Calculated properties

Ni2B [I4/mcm], dilute Hf solute on Ni's site | r²SCAN (remark: with a chemical potential of -0.31 eV for the replaced atom) | solution energy relative to the elemental solute 0.00 eV